DFT results

β-Ga2O3 (C2/m), Bi_Ga, charge +1, spin 1/2, on the Ga site with 6 O at a mean 2.00 Å, about Cs symmetry, nucleus: O with 2 Ga at 1.86 to 1.97 Å and 1 Bi at 2.14 Å, 2.14 Å from the atom with the most spin, mean of 2 alike by PBEsol on HSE06 geometries → Fermi contact hyperfine coupling a_iso of ¹⁷O -53.3 MHz, ¹⁷O dipolar hyperfine coupling T (A∥ = a_iso + 2T) -22.5 MHz, ¹⁷O quadrupole coupling constant 5.30 MHz, atomic spin population (Voronoi partitioning) 0.140 electrons